Simulation summary

crystal & system & functional & remark & vacuum-level shift ΔE_vac from the unmodified surface, with the slab-interior potential as reference [eV] \\
\hline
α-quartz SiO₂(0001), first with 9.7 F per nm², then with 5.6 HF per nm² adsorbed on top & 1.44 nm² cell & rev-vdW-DF2//r²SCAN+rVV10 & a rebuilt layer, which a real surface needn't reach & 0.29 \\